Within r2SCAN+rVV10, the (100) face of Sr-Bi compound Sr₂Bi₃ in Pnna (outermost layer Bi, subsurface 2 Sr and, on the other side, outermost layer 2 Bi, subsurface 2 Sr) is found to have a mean surface excess energy per unit area of 0.56 J/m² and a mean tensile surface stress τ (in-plane average) of 0.7 N/m.